Computed values

Compound, Case, Method, Remark, Formation energy with CH4(g) and H2(g) as reference states [eV], Shift in adsorption energy vs. the clean surface (positive if weaker) [eV]
"CH2CCHC* on O-precovered Ru(0001), 9.8 O nm⁻²", in-plane cell area 1.02 nm², rev-vdW-DF2, "this method missed its lab check on clean surfaces; the layer rearranges into a higher form than its reference, and a lower one may exist", 4.88, 1.54